DFT results

Q: What does r2SCAN+U shifted to the HSE06 gap give for Ca2ScMoO6 (space group P21/c)?
A: The zero-frequency electronic refractive index is 2.25, the high-frequency dielectric constant is 5.05, the real refractive index (589 nm) is 2.03, the long-wavelength birefringence is 0.061, the birefringence (λ = 589 nm) is 0.107 and the direct optical absorption onset E$_{onset}$ at 1 μm⁻¹ is 1.78 eV.

Task: estimate the r2SCAN result for intermetallic Ag$_7$Au$_2$ (space group P$\bar{6}$2m).
Answer: spectral reflectance R(λ) at 450 nm 75 %, spectral reflectance R(λ) at 550 nm 92 %, spectral reflectance R(λ) at 633 nm 94 % and spectral reflectance R(λ) at 650 nm 94 %